Calculated properties

crystal	symmetry	theory	remark	energy of formation [eV per atom]
C10H4As2S2	P2_1/c, #14	r2SCAN+D3(BJ)	-	0.3
TiSnN2H2	P4mm	RPA@r2SCAN	-	0.2
LiNi3C	Pm-3m, #221	LDA	doubtful: it includes the strain energy of another functional's geometry	-0.1
Sc2Te2Se	Immm, #71	LAK	doubtful: it includes the strain energy of another functional's geometry	-1.4